Calculations on a ferroelectric o-phase (Pca21) Hf0.5Zr0.5O2 (001) layer between two grounded Mo (110) contacts (single-domain ordered alloy film of 8 cation planes, atomically sharp contacts to bcc molybdenum strained to match it, P with respect to cubic fluorite, 1/2 additional oxygen per outermost cation at the upper contact, polarized toward the lower contact) with PBEsol on r²SCAN+rVV10 geometries (remark: not checked against measurements) yield a change in electron barrier height at the top interface relative to the stoichiometric interface of -0.20 eV.
With LDA on r²SCAN+rVV10 geometries, we obtain for a ferroelectric o-phase (Pca21) Hf0.5Zr0.5O2 (111) layer between two grounded Ru (0001) contacts (6 cation planes thick, ordered alloy, hcp Ru strained to fit the film, abrupt single-domain model, polarization counted from cubic fluorite, with 1/2 O added and 1/2 H added for each outermost cation at its top interface, polarized away from the top interface) (remark: not checked against measurements) a change in electron barrier height at the top interface relative to the stoichiometric interface of 0.44 eV.
With PBEsol on r²SCAN+rVV10 geometries, we obtain for a ferroelectric o-phase (Pca21) Hf0.5Zr0.5O2 (001) layer between two grounded W (110) contacts (8 cation planes thick, ordered alloy, bcc W strained to fit the film, abrupt single-domain model, polarization counted from cubic fluorite, with Ti in place of all the outermost cations at its top interface, polarized toward the top interface) (remark: not checked against measurements) a change in electron barrier height at the top interface relative to the stoichiometric interface of 0.06 eV.